DFT results

According to r2SCAN+U+rVV10, C₃H₇MnNO₆ in No. 33 has an electron density-of-states effective mass of 5.7 m₀, an effective density of states in the conduction band at room temperature of 3.4e+20 cm^-3, a gap to the next-higher conduction band in the same spin channel of 0.00 eV, a mdh* of 30 m₀, a Nv at room temperature of 4.1e+21 cm^-3 and a spacing between the uppermost valence band and the next one of like spin of 0.00 eV. According to r2SCAN+rVV10, C₂₈H₃₂B₂N₈O₂S₄U in No. 2 has an electron density-of-states effective mass of 24 m₀, an effective density of states in the conduction band at room temperature of 3e+21 cm^-3, a spacing of the two lowest CBs of 0.03 eV, a valence-band hole effective mass of 3.1 m₀, a mdh* of 4.9 m₀ and a Nv at room temperature of 2.7e+20 cm^-3. At the r2SCAN+rVV10 level, Cs2BaI4 in C2/m shows an electron density-of-states effective mass of 0.80 m₀, an effective density of states in the conduction band at room temperature of 1.8e+19 cm^-3, a spacing of the two lowest CBs of 1.18 eV, a valence-band hole effective mass of 1.1 m₀, a mdh* of 1.4 m₀ and a Nv at room temperature of 4.1e+19 cm^-3. At the r2SCAN meta-GGA level, ScPuS₃ in No. 62 shows an electron density-of-states effective mass of 9.1 m₀, an effective density of states in the conduction band at room temperature of 6.9e+20 cm^-3, a gap to the next-higher conduction band in the same spin channel of 0.00 eV, an absolute energy difference between the majority- and minority-spin conduction band edges of 0.77 eV, a valence-band hole effective mass of 8.5 m₀ and a mdh* of 4.3 m₀. According to r2SCAN+rVV10, Cs6SrBr8 in R-3 has an electron density-of-states effective mass of 0.41 m₀, an effective density of states in the conduction band at room temperature of 6.5e+18 cm^-3, a spacing of the two lowest CBs of 0.98 eV, a valence-band hole effective mass of 8.5 m₀, a mdh* of 11 m₀ and a Nv at room temperature of 9.2e+20 cm^-3. According to r2SCAN meta-GGA, CaGaB₃O₇ in No. 67 has an electron density-of-states effective mass of 0.64 m₀, an effective density of states in the conduction band at room temperature of 1.3e+19 cm^-3, a spacing of the two lowest CBs of 0.84 eV, a valence-band hole effective mass of 1.5 m₀, a mdh* of 1.8 m₀ and a Nv at room temperature of 5.8e+19 cm^-3. According to r2SCAN meta-GGA, SrPd(SeO₃)₂ in No. 15 has an electron density-of-states effective mass of 15 m₀, an effective density of states in the conduction band at room temperature of 1.5e+21 cm^-3, a spacing of the two lowest CBs of 0.00 eV, a valence-band hole effective mass of 2.0 m₀, a mdh* of 2.0 m₀ and a Nv at room temperature of 7.3e+19 cm^-3. According to r2SCAN+U, Ca₂TbUO₆ in No. 146 has an electron density-of-states effective mass of 8.2 m₀, an effective density of states in the conduction band at room temperature of 5.9e+20 cm^-3, a gap to the next-higher conduction band in the same spin channel of 0.00 eV, an absolute energy difference between the majority- and minority-spin conduction band edges of 0.21 eV, a mdh* of 38 m₀ and a Nv at room temperature of 5.9e+21 cm^-3.